[SG4] Pb5C4Ge (Cm) (remark: doubtful: it includes the strain energy of another functional's geometry): enthalpy of formation = 1.33 eV/atom
[TM] La₆Sn₃O₂ (I4/mmm): enthalpy of formation = -1.61 eV/atom